When a wurtzite Al0.67Sc0.33N(0001) thin-film capacitor with its top and bottom Pt(111) electrodes shorted together (8 cation planes thick, ordered alloy with zigzag chains of the rarer cation, fcc Pt strained to fit the film, abrupt single-domain model, with Ru in place of the metal of the electrode's first plane at its top interface, polarized away from the top interface, at the interface that the polarization points toward) is calculated with r2SCAN+rVV10 (remark: not checked against measurements; an electrode reconstructed), the interfacial separation (outermost film cations to first electrode plane) is 2.41 Å, the first-layer buckling of the electrode is 0.09 Å, the σ_Bader (electrode half next to the interface) is -5.60 e/nm², the Bader atomic charge averaged over the film's outermost N atoms is -2.18 e and the z(outermost N) − z(outermost cations) in the film (z pointing outward) is -0.47 Å.
We ran r2SCAN+rVV10 on a short-circuited Mo(110)/Hf0.5Zr0.5O2(001)/Mo(110) capacitor with a polar Pca2_1 film (8 cation planes thick, ordered alloy, bcc Mo strained to fit the film, abrupt single-domain model, polarization counted from cubic fluorite, with Zr in place of all the outermost cations at its top interface, polarized toward the top interface, at the interface that the polarization points toward) (remark: not checked against measurements) and found that its interfacial separation (outermost film cations to first electrode plane) is 2.57 Å, its first-layer buckling of the electrode is 0.40 Å, its σ_Bader (electrode half next to the interface) is -0.28 e/nm², its Bader atomic charge averaged over the film's outermost O atoms is -1.27 e and its z(outermost O) − z(outermost cations) in the film (z pointing outward) is 0.94 Å.
When a shorted capacitor of wurtzite Al0.67Sc0.33N (0001) between Ti-ended TiN(111) electrodes (8 cation planes thick, ordered alloy with zigzag chains of the rarer cation, rock-salt TiN strained to fit the film, abrupt single-domain model, with Al in place of all the outermost cations at its top interface, polarized toward the top interface, at the interface that the polarization points away from) is calculated with r2SCAN+rVV10 (remark: not checked against measurements; the electrode is strained by up to 5.6%), the interfacial separation (outermost film cations to first electrode plane) is 2.46 Å, the first-layer buckling of the electrode is 0.08 Å, the σ_Bader (electrode half next to the interface) is 5.94 e/nm², the Bader atomic charge averaged over the film's outermost N atoms is -2.18 e and the z(outermost N) − z(outermost cations) in the film (z pointing outward) is 0.85 Å.
When the Ir(111)/Pca2_1-Hf0.5Zr0.5O2(111)/Ir(111) junction in short circuit (6 cation planes thick, ordered alloy, fcc Ir strained to fit the film, abrupt single-domain model, polarization counted from cubic fluorite, with 1 O removed for each outermost cation at its top interface, polarized away from the top interface, at the interface that the polarization points away from) is calculated with r2SCAN+rVV10 (remark: not checked against measurements), the interfacial separation (outermost film cations to first electrode plane) is 2.33 Å, the first-layer buckling of the electrode is 0.33 Å and the σ_Bader (electrode half next to the interface) is -6.38 e/nm².